formula  case  method  remark  result
4H-SiC (P63mc) with As on 6.25% of the Si sites (3.0×10²¹ cm⁻³)  periodic array of neutral dopants, site beside 4 C (quasi-cubic), at the undoped r2SCAN lattice, site symmetry 3m, no spin-orbit coupling  LAK on r2SCAN geometries  the same calculation in HSE06 missed its lab check; another form is close in energy, and other methods may prefer it  optical effective mass along c (undoped host with as many electrons in rigid bands) 1.39 m_e; optical effective mass perpendicular to c (undoped host with as many electrons in rigid bands) 0.398 m_e
O vacancy in a stack of amorphous HfO₂ sandwiched between TaN(001) electrodes  3.7 Å from the electrode's outer plane at interface 2, in the amorphous HfO2, at a site bonded to 3 Hf, 8.0×10¹³ per cm²  LAK  one site in one model  number of Bader electrons that the electrode gains from the defect 0.00
amorphous multicomponent oxide with In, Ga and Zn cations in a mole ratio of 2:1:3  In atom (bonded to 6 O at 2.07 to 2.36 Å), defect-free, quenched sample 1  r2SCAN with semicore states  such values missed their lab check, which had only other elements; a learned potential made the glass  quadrupole coupling C_Q of ¹¹⁵In -238 MHz
In2O3 (Ia-3) with Ge on 6.25% of the In sites (1.9×10²¹ cm⁻³)  periodic array of neutral dopants, site beside 6 O, at the undoped r2SCAN lattice, site symmetry -3, no spin-orbit coupling  HSE06 on r2SCAN geometries  not checked against measurements  calculated band gap of the undoped host 2.587 eV
CH₃CCH/Mo₅Si₃(110) (Si-terminated)  -  detailed balance with unit sticking on r2SCAN+rVV10//rev-vdW-DF2  the same calculation in rev-vdW-DF2 missed its lab check on binding energies  log10 of the desorption rate constant in s⁻¹ (200 °C) -11.8; log10 of the desorption rate constant in s⁻¹ (300 °C) -6.6; log10 of the desorption rate constant in s⁻¹ (400 °C) -3.0
5-atom Ru nucleus on low-cristobalite SiO₂(101) covered with 4.9 Si-CH₃ moieties per nm²  lowest heaped or upright form  r2SCAN+rVV10  -  shortest Ru-Ru distance within the cluster 2.24 Å; shortest distance to a surface H atom 1.94 Å; net Bader charge on the cluster 0.10 e; net Hirshfeld spin moment on the cluster 2.0 μB; adhesion energy against the free cluster frozen in this shape (positive if bound) 1.89 eV
HNEtMe adsorbed on β-Si3N4(0001) with 6.0 NH2 and 6.0 NH per nm²  coverage 0.67 per nm², intact  r2SCAN+rVV10  not checked against measurements  adsorption energy (negative if bound) -0.44 eV
gaseous Si(allyl)(NMe2)3  -  PBE0-D3(BJ)  -  dipole moment 0.83 D; HOMO energy -6.00 eV; calculated HOMO-LUMO gap 5.75 eV; zero-point energy 839.8 kJ/mol; standard entropy at 298 K 571 J/(mol K); harmonic wavenumber of the strongest infrared band 1022 cm-1
the aqueous reaction CH3C(O)OOH + SiH(GeH3)2(SiH3) → CH3COOH + SiH(GeH3)(SiH3)(OGeH3)  undissociated molecules at 1 mol/L in pure water, no explicit solvent  ωB97M-V/C-PCM//B3LYP-D4  checked against only a few measurements  Gibbs energy of reaction at 25 °C -404.6 kJ/mol
H₂O₂ + SiH(OH)(GeH₃)(SiH₃) → H₂O + Si(OH)₂(GeH₃)(SiH₃) (in water)  undissociated molecules at 1 mol/L in pure water, no explicit solvent  DLPNO-CCSD(T)/CBS//B3LYP-D4 plus ωB97M-V/SMD solvation  checked against only a few measurements  Gibbs energy of reaction at 25 °C -444.0 kJ/mol
an O vacancy with added H near the interface of amorphous SiO2 on amorphous InGaZnO4 (model 2)  0.5 Å into the amorphous InGaZnO4 from interface 2  DFT-r2SCAN  one site in one model; not checked against measurements  binding energy (positive if bound) relative to a free H atom (charge +1 before and after) 4.30 eV
anatase TiO2 with 2 N for O and 1 O vacancy in 8 formula units  lowest arrangement found, stress-free, space group C2/m, the ideal anatase cell's axes a ≤ b  DFT-PBEsol  not checked against measurements  lattice constant a 3.717 Å; lattice constant b 3.885 Å; lattice constant c 9.843 Å; volume per formula unit 35.52 Å³; largest deviation of a cell angle from 90° 2.1 degrees
gas-phase dissociation GaMe2(CH2SiMe3)⁺ → GaMe2⁺ + CH2SiMe3  -  ωB97M-V//ωB97X-D3(BJ)  not checked against measurements  dissociation energy at 0 K 1.05 eV
fluorinated wurtzite ZnO(10-10), with 11.9 F per nm²  surface F atom (bonded to 2 Zn; level with the surface's top heavy atom; one of 4 alike)  r2SCAN+rVV10  the surface is metastable, as it has a lower form  shortest bond length F-Zn 1.93 Å; longest bond length F-Zn 1.94 Å
amorphous In-Zn oxide (In:Zn = 5:1)  O atom (bonded to 2 In and 2 Zn; 3.38 Å from the defect) at interstitial H (charge -1; as a hydroxyl; nearest metals Zn at 2.1 Å, In at 2.5 Å, In at 2.5 Å, In at 2.6 Å and In at 3.2 Å)  DFT-r2SCAN  not checked against measurements; a learned potential made the glass; it may ionize in a larger cell; metals trap two of the electrons, and in HSE06 such forms are almost never as stable as charge +1; without the cell's charged background, about 0.2 eV higher per unit of positive charge; with the core hole its sign may differ  initial-state O 1s binding-energy shift (relative to its element's mean in the defect-free film) 0.36 eV; initial-state O 1s binding-energy shift (relative to the same atom without the defect) -0.15 eV
hydrogenated amorphous SiCN with 39 atomic percent hydrogen (simulated as Si₃₆N₂₂C₂₈H₅₄)  reaction Si-N + H2S → Si-SH + H-N of one molecule with one Si-N bond, at one 1.79 Å bond picked for a low product, with the attacked Si bonded to 4 N, and the leaving N to 3 Si at angles of 112° and 127° to the bond, in the product  r2SCAN+rVV10  the glass is a bond-switching model  Bader charge of the attacked Si 3.02 e; Bader charge of the leaving N -2.01 e; Bader charge of the molecule's S -0.65 e; Bader charge of the transferred H 0.45 e